DFT-HSE06 gives an N dangling bond (backed by three Ga) with added H near the interface of Al2SiO5 on GaN(0001) (1.2 Å into the GaN from interface 2, the N face, (000-1), of GaN against Al2SiO5) (remark: one site in one model; shallow levels aren't counted; a lower structure may be missing) a charge state with minimum formation energy at the GaN VBM of 2 e and a stable charge q at the GaN conduction-band edge Fermi level position of 0.00 e.